Calculated properties

[DFT (PBE)] monoclinic CoCuNi2 (space group C2/m), (001) in-plane biaxial strain of +2%, no out-of-plane cell relaxation: magnetic moment = 0.70 Bohr magnetons per atom